DFT results

[transition-state theory on ωB97M-V//r2SCAN+rVV10] amorphous Al2O3 with 7.2 OH per nm², full inhibitor layer of octylphosphonic acid (bound by OctPO3H2 → OctPO3H2*), 1.11 nm² cell, 4.5 molecules per nm² (remark: r2SCAN+rVV10 missed its lab check on layers' densities and losses; one patch of a glass that a learned potential made; some protons have moved; the slab has a lower form): log10 of the first-order rate constant for molecular desorption in s⁻¹ at 150 °C = -2.5, log10 of the first-order rate constant for molecular desorption in s⁻¹ at 250 °C = 2.3, log10 of the first-order rate constant for molecular desorption in s⁻¹ at 350 °C = 5.6, log10 of the first-order rate constant for molecular desorption in s⁻¹ at 450 °C = 7.9
[transition-state theory on rev-vdW-DF2//r2SCAN+rVV10] a-HfO2 with a surface OH coverage of 6.7 per nm², tetrakis(dimethylamido)hafnium adsorbed on a full inhibitor layer of aniline (bound by aniline + OH* → C6H6N* + H2O; 4.2 per nm²), cell footprint 1.19 nm² (remark: not checked against measurements; one patch of a glass that a learned potential made; with estimated vibrations): log10 of the first-order rate constant for molecular desorption in s⁻¹ at 150 °C = 12.9
[transition-state theory on optB88-vdW//r2SCAN+rVV10] clean (110) facet of Mo, tricarbonyl(cycloheptatriene)molybdenum adsorbed on a full inhibitor layer of 3-hexyne (bound by hexyne → C6H9* + ½ H2; 3.3 per nm²), less one molecule per cell,, cell footprint 1.54 nm² (remark: not checked against measurements; with estimated vibrations): log10 of the first-order rate constant for molecular desorption in s⁻¹ at 150 °C = 11.0, log10 of the first-order rate constant for molecular desorption in s⁻¹ at 250 °C = 13.0
[transition-state theory on optB88-vdW//r2SCAN+rVV10] clean (111) facet of Cu, tetrakis(tert-butoxo)hafnium adsorbed on a full inhibitor layer of acetic acid (bound by AcOH → C2H3O2* + ½ H2; 6.7 per nm²), cell footprint 1.48 nm² (remark: not checked against measurements; with estimated vibrations): log10 of the first-order rate constant for molecular desorption in s⁻¹ at 150 °C = 11.1, log10 of the first-order rate constant for molecular desorption in s⁻¹ at 250 °C = 13.0
[transition-state theory on optB88-vdW//r2SCAN+rVV10] bare TiN(100), tricarbonyl(trimethylenemethane)ruthenium adsorbed on a full inhibitor layer of benzotriazole (bound by benzotriazole → C6H4N3* + ½ H2; 5.0 per nm²), less one molecule per cell,, 1.78 nm² cell (remark: not checked against measurements; with estimated vibrations): log10 of the first-order rate constant for molecular desorption in s⁻¹ at 150 °C = 12.2
[transition-state theory on rev-vdW-DF2//r2SCAN+rVV10] α-cristobalite SiO2(101) surface with a single-silanol density of 4.9 nm⁻², MoO2Cl2 adsorbed on a full inhibitor layer of (dimethylamino)trimethylsilane (bound by SiMe3(NMe2) + H* → SiC3H9* + C2H7N; 2.5 per nm²), less one molecule per cell,, cell footprint 1.63 nm² (remark: not checked against measurements; with estimated vibrations): log10 of the first-order rate constant for molecular desorption in s⁻¹ at 250 °C = 12.6
[transition-state theory on rev-vdW-DF2//r2SCAN+rVV10] amorphous Si3N4 film surface with NH2 and NH site densities of 4.3 and 4.3 nm⁻², respectively, Ge2H6 adsorbed, cell footprint 1.16 nm² (remark: not checked against measurements; one patch of a glass that a learned potential made; the slab has a lower form): log10 of the first-order rate constant for molecular desorption in s⁻¹ at 150 °C = 12.4
[transition-state theory on HSE06-D3(BJ)//r2SCAN+rVV10] Si(100)-(2×1):H with one H per dimer atom, SiH3Cl adsorbed, cell footprint 1.18 nm² (remark: not checked against measurements): log10 of the first-order rate constant for molecular desorption in s⁻¹ at 150 °C = 12.0, log10 of the first-order rate constant for molecular desorption in s⁻¹ at 250 °C = 12.6, log10 of the first-order rate constant for molecular desorption in s⁻¹ at 350 °C = 13.1